Mn5As (space group Cmmm) was studied in r2SCAN, where its unscreened plasma energy of free electrons equals 3.36 eV, its least unscreened plasma energy over polarisations equals 2.31 eV, its lowest plasmon equals 16.35 eV, its sunlight absorbed by an opaque piece equals 47 %, its daylight through a 10 nm film equals 27 % and its width of hyperbolic range equals 0.00 eV. Within r2SCAN, tetragonal Zr3Al5 (space group I4/mmm) is found to have a resistivity times mean free path along worst axis of 24.3 ×10⁻¹⁶ Ω m². Within r2SCAN, Ca2Cu2Ga (space group C2/c) is found to have a mean Bader basin volume (Ca) of 14.8 Å³, a mean Bader basin volume (Cu) of 22.6 Å³ and a mean Bader basin volume (Ga) of 27.4 Å³. tetragonal FeAgZn4 (space group P4/mmm) was studied in r2SCAN, where its electrons per atom (filled shells, Fe 3d) equals 6.8, its band centre from the Fermi level (filled shells, Fe 3d) equals -2.94 eV, its electrons per atom (filled shells, Ag 4d) equals 9.9, its band centre from the Fermi level (filled shells, Ag 4d) equals -5.51 eV, its electrons per atom (filled shells, Zn 3d) equals 10 and its band centre from the Fermi level (filled shells, Zn 3d) equals -7.87 eV. monoclinic NiRh2Se4 (space group C2/m) was studied in r2SCAN, where its largest spin moment within a sphere equals 1.06 μB. monoclinic MgGa (space group C2/m) was studied in r2SCAN, where its interband ε2 (0.5 eV) equals 134, its interband ε2 (0.75 eV) equals 81, its interband ε2 (1 eV) equals 56, its interband ε2 (1.25 eV) equals 48, its interband ε2 (1.5 eV) equals 37 and its interband ε2 (2 eV) equals 21. Within r²SCAN+rVV10, rhombohedral SnSb6Te10 (space group R-3m) is found to have a nearest neighbours (Sb–Te) of 3.00 Å and a nearest neighbours (Sn–Te) of 3.13 Å. TlBa3US6 (space group R-3c) was studied in r²SCAN+rVV10, where its mean electron mass equals 4.60 m_e.